DFT results

| formula | case | functional | remark | apparent activation energy relative to the gas-phase reactant [eV] |
|---|---|---|---|---|
| decomposition of surface-bound MoOCl$_4$ to surface-bound MoCl$_4$ and O on Mo(321) with 5.4 coadsorbed Si atoms per nm² | surface cell area 1.11 nm² | rev-vdW-DF2 | this method missed its lab check on clean surfaces' barriers; the barrier may be too high, as the path starts above the reactants' lowest state; further bonds break past the saddle | -3.89 |
| surface reaction (CH3)2NNH2_ads → CH3N(CH2)NH2_ads + H_ads on Ru(0001) with 9.8 × 10¹⁴ cm⁻² of preadsorbed CO | simulation cell of 1.02 nm² in the surface plane | RPBE//rev-vdW-DF2 | the layer rearranges into a higher form than its reference, and a lower one may exist; any barrier to entering the layer is left out | 1.64 |
| HCOOH(ad) → CHOH(ad) + O(ad) on EtCp/Ir(211) (EtCp precoverage 1.6 × 10¹⁴ cm⁻²) | surface cell area 1.82 nm² | optB88-vdW//rev-vdW-DF2 | the same calculation in rev-vdW-DF2 missed its lab check on clean surfaces' barriers; any barrier to entering the layer is left out | -0.47 |
| elementary step RhF$_6$* → RhF$_5$* + F* on NH-covered Rh(111) with 6.0 preadsorbed NH per nm² | surface cell area 1.01 nm² | RPBE//rev-vdW-DF2 | the layer rearranges into a higher form than its reference, and a lower one may exist; any barrier to entering the layer is left out | -2.53 |